Calculated properties

## beta-Si3N4, Si-site C (C_Si), charge state 0
DFT-r2SCAN results
Q_N (Bader, single atom at r = 3.4 Å from the defect centre): -2.31 e
Q_N (Bader, single atom at r = 4.3 Å from the defect centre): -2.30 e